Within r2SCAN meta-GGA, WCuAl$_4$ (space group I4/mmm, tetragonal) is found to have a phonon-limited basal-plane resistivity at room temperature of 10.28 μΩ cm, a ρ$_c$ (phonon-limited, 300 K) of 9.638 μΩ cm, a λ$_{ep}$ of 0.171 and an electronic mean free path ℓ at room temperature of 25.72 nm.
Within DFT (PBEsol), Sc2CuSi2 (space group P4/mbm) (on the lattice of Sc2AgSi2) is found to have a phonon-limited basal-plane resistivity at room temperature of 38.70 μΩ cm, a ρ$_c$ (phonon-limited, 300 K) of 42.05 μΩ cm, a λ$_{ep}$ of 0.442 and an electronic mean free path ℓ at room temperature of 4.272 nm.